{"compound": "NbWMo₂", "space_group": "P4/mmm, #123", "system": "neutral Mo_Nb, 32-atom cell, from the pure elements", "method": "r²SCAN-L", "remark": "doubtful: it includes the strain energy of another functional's geometry", "formation energy [eV]": 0.2}
{"compound": "Ca₄MgTe₅", "space_group": "R3̄m, #166", "system": "neutral V_Te (site 1 of 3), 30-atom cell, from the pure elements", "method": "HSE06", "remark": "doubtful: it includes the strain energy of another functional's geometry", "formation energy [eV]": 4.3}
{"compound": "Mo4InGeC2", "space_group": "P-6m2", "method": "PBEsol", "elastic constant C33 [GPa]": 330.7, "elastic constant C44 [GPa]": 108.6, "Poisson's ratio (Hill average)": 0.301, "longitudinal speed of sound in a polycrystal [km/s]": 6.100, "transverse speed of sound in a polycrystal [km/s]": 3.255, "elastic Debye temperature [K]": 452.4}
{"compound": "V₈Ir", "space_group": "I4/mmm, #139", "system": "(110) surface, 18.8 Å film", "method": "optPBE-vdW", "density of states within about 0.2 eV of the Fermi level [states/eV per atom]": 1.133}